InSnTe in R-3m by HSE06 => computed band gap 0.28 eV
SrHg2F6 in P-6 by HSE06 => computed band gap 3.99 eV